DFT results

crystal & symmetry & case & method & remark & result \\
\hline
SrMgGe & Pnma & antimony at the germanium position, 1 out of 8 & MACE-MPA-0 (machine-learned potential) & - & substitution energy -0.6 eV \\
Ag3MnF7(010) surface & Cm & film 7.1 angstroms in thickness & HSE03 & doubtful: this k-mesh is coarse for a metal & electron affinity 5.1 eV \\
gamma-cupric molybdate & P-1 & silver at the copper position (site 2 of 3), 1 out of 6 & DFT (r2SCAN) & - & net spin moment of the cell 4 μB; largest spin moment on one atom 0.688 μB \\
Ti5Si(100) surface & Cmmm & film 7.8 angstroms in thickness & hybrid DFT (HSE06) & - & density of states within about 0.2 eV of the Fermi level 0.711 states/eV per atom \\
Zn3HgSSeTe2 & Fmm2 & - & DFT (r2SCAN) & - & electron effective mass 0.10 electron masses \\
Ti2Ni2Ga(101) surface & P4/mbm & film 9.6 angstroms in thickness & HSE12s & doubtful: it includes the strain energy of another functional's geometry & surface energy 2.1 J/m² \\
L12 ScIr3 & Pm-3m & - & r2SCAN+D3(BJ)+SOC & - & density of states within about 0.4 eV of the Fermi level 0.871 states/eV per atom \\
Sn2HgBi2 & P-1 & (100) surface, 8.8 Å film & DFT (LDA) & - & surface energy 0.7 J/m² \\